DFT results

compound	symmetry	case	functional	remark	result
an adlayer of tmm on Al/Ru-terminated RuAl(110)	-	1.01 nm² cell, tmm: trimethylenemethane	rev-vdW-DF2	-	work function (3.9 per nm²) 4.17 eV; mean Bader charge per adsorbate (3.9 per nm²) -0.63 e
interstitial Zn atom in a-SiO2 with an OH:Si ratio of 1:6	-	q = +1, ensemble mean over amorphous models, lowest-energy site in each	DFT-r2SCAN	the glass is a bond-switching model	Bader charge of Zn 0.82 e; net spin moment 1 μB
reaction Zn(C2H5)(hfac)* → Zn(hfac)* + C2H5* on Ru(0001)	-	hfac: hexafluoroacetylacetonate	optB88-vdW//rev-vdW-DF2	this method puts whole depositions too far uphill	reaction energy (each species adsorbed separately) -0.20 eV
gas-phase ligand exchange NbH3Cp2 + SiH3N(CH3)2 → NbH2(N(CH3)2)Cp2 + SiH4	-	-	PW6B95-D3(BJ)//ωB97X-D3(BJ)	not checked against measurements	activation enthalpy at 298 K (from separated reactants, singlet path) 126.5 kJ/mol
the reaction CH3NH* → CH2NH* + H* on Ni/Si-terminated NiSi(111)	-	-	harmonic transition-state theory on rev-vdW-DF2	this method missed its lab check on barriers; the barrier may be too low, as DFT didn't follow the whole path	log10 of the forward rate constant in s⁻¹ (200 °C) 2.8; log10 of the forward rate constant in s⁻¹ (300 °C) 4.3; log10 of the forward rate constant in s⁻¹ (400 °C) 5.4; log10 of the backward rate constant in s⁻¹ (300 °C, per site at unit coverages) 1.6
InGaZnO4	P2/m	Rh_{Ga} center, Ga and Zn ordered in rows, charge +1, spin 1/2, about Cs symmetry, nucleus: O with 1 Rh at 1.99 Å and 3 In at 2.22 to 2.28 Å, 1.99 Å from the atom with the most spin	DD-PBE0 on HSE06 geometries	-	isotropic ¹⁷O hyperfine coupling a -1.35 MHz; axial ¹⁷O hyperfine coupling b (A∥ = a + 2b) -1.91 MHz; quadrupole coupling eQVzz/h of ¹⁷O -4.49 MHz; net spin on the atom (in its Voronoi cell) 0.001 electrons
otherwise clean silicon (001)-(2×1) surface	-	reaction CH(CH3)2* → H* + C3H6(g) (β-hydride elimination; the group's β H atom goes to a surface Si atom that is two bonds from its site) at the two atoms of one dimer (Si-CH(CH3)2 and Si-H), A = 2.36 nm² per surface cell	RPBE//r²SCAN+rVV10	not checked against measurements; a state with two lone dangling bonds may have a lower, spin-polarized form	activation barrier 1.77 eV; reverse barrier (from the adsorbed products) 0.68 eV; overall barrier (largest rise from any state to a later one, desorption included) 1.77 eV
gas-phase reaction Sb(OSiMe3)3 → Sb(OSiMe3)2 + OSiMe3	-	-	a collision-limit estimate on ωB97M(2)//PBE0-D3(BJ)	not checked against measurements	log10 of an upper bound on the high-pressure rate constant in s⁻¹ (200 °C) -24.0; log10 of an upper bound on the high-pressure rate constant in s⁻¹ (300 °C) -16.1; log10 of an upper bound on the high-pressure rate constant in s⁻¹ (400 °C) -10.6